Simulation summary

Crystal, Symmetry, Theory, Theoretical minimum direct band gap [eV]
ordered NaSe0.5S0.5, "P63mc, no. 186", QSGW, 3.422